Simulation summary

Calculations on KNa2TaO4 (space group I-42m) with r2SCAN yield a formation energy per atom of -2.5 eV per atom.